1. ZnInGaO4 (R3m), Sb on Zn's site, ordered model, charge +1: HSE06 (partly with r2SCAN force constants) + T-matrix (remark: not checked against measurements; the defect's scattering is probably a little low; a weak resonance can come from the cell's size; the real, disordered material conducts heat much less well) frequency of resonant phonon scattering 1.4 THz
2. loss of one H atom from adsorbed CH3CH2OH to the Ir(111) surface, leaving CH3CHOH* and H*: harmonic transition-state theory on RPBE//rev-vdW-DF2 log10(kf/s⁻¹) at 200 °C 7.4, log10(kf/s⁻¹) at 300 °C 8.5, log10(kf/s⁻¹) at 400 °C 9.2, log10 of the reverse rate coefficient in s⁻¹ per surface site at 300 °C, for unit coverages of the reacting species 8.3, log10 of the reaction probability per gas-surface collision at 300 °C -8.9
3. cubic Co (No. 225), suspended (100)-oriented film, 1.73 nm in thickness,, d = 10 ML, current parallel to [001], T = 300 K: PBEsol (remark: not checked against measurements) ballistic-limit G/W (chemical potential shift Δμ = -0.2 eV) 32.4 G₀/nm, ballistic-limit G/W (chemical potential shift Δμ = -0.1 eV) 32.8 G₀/nm, ballistic-limit G/W (chemical potential shift Δμ = +0.1 eV) 33.3 G₀/nm, ballistic-limit G/W (chemical potential shift Δμ = +0.2 eV) 33.4 G₀/nm
4. otherwise H-covered Si(001)-2×1, band of the twist of SiH2 bonded to two Si (one mode per cell) at the reacting site before the step Cl* + H* → HCl(g) (with both atoms from the first of two neighbouring top atoms that aren't dimerised (SiH-Cl and SiH-H); each site atom also has an outer H), 2.4 nm² cell: rev-vdW-DF2 (remark: not checked against measurements) IR intensity per cell with the field normal to the surface 0.0 km/mol
5. the gas-phase addition CrO2Cl2 + H2O → CrO(OH)2Cl2: CCSD(T)//ωB97X-D3(BJ) (remark: not checked against measurements; its basis overbinds saddles with such heavy atoms, so the barrier is probably too low) activation enthalpy at 298 K relative to the separated reactants on the singlet surface 146.3 kJ/mol
6. a regular Al-O bond near the interface of Al2O3 on Ga-terminated GaAs(001), 1.2 Å into the amorphous Al2O3 from interface 1, the upper cation-terminated (001) face of GaAs against Al2O3, total charge 0, reaction: Al-O + HF → Al-F + H-O: r2SCAN (remark: one path at one site in one model; the bonds that change differ from those named; may include a change elsewhere in the stack; the start is hardly a minimum; not checked against measurements) energy change from the isolated neutral site and gaseous HF to the initial state 0.61 eV
7. NiAl (Pm-3m), (4 4 -1) surface, unreconstructed, vicinal to (110), lowest-energy edge termination in PBEsol at midway chemical potentials, whose least coordinated atom is Al with 7 neighbours, with 0.5 more Al atoms per period than the crystal and its terraces would have: LDA on rescaled PBEsol geometries (remark: not checked against measurements) electron work function 4.8 eV
8. hydrogen abstraction from CH3CH2OH* by hfac* yielding CH3CH2O* and Hhfac* on the (111) face of copper, Hhfac: hexafluoroacetylacetone (enol), hfac: hexafluoroacetylacetonate: harmonic transition-state theory on RPBE//rev-vdW-DF2 log10 of the reverse rate coefficient in s⁻¹ per surface site at 300 °C, for unit coverages of the reacting species 2.4